First-principles data

Task: estimate the r²SCAN result for NaPd2H2 in P-3m1.
Answer: magnetic moment 0.0 μB per atom